Calculated properties

compound & space group & system & theory & remark & energy of substitution [eV] \\
\hline
orthorhombic SrPdPtAs2 & Cmme, no. 67 & silver at the platinum position, 1 of 6 replaced & SCAN & doubtful: it includes the strain energy of another functional's geometry & 1.51 \\